Calculated properties

DFT (PBEsol) gives a (11-20) surface slab of Ba1 Ge1 Zn1 (around 9 angstroms thick, outermost barium swapped out for strontium) an ionization potential of 3.57 eV.

DFT (PBEsol) predicts that Ga5 P3 Sb2(100) surface (space group Imm2, #44) (film thickness 8.1 Å) has an ionization potential of 5.00 eV.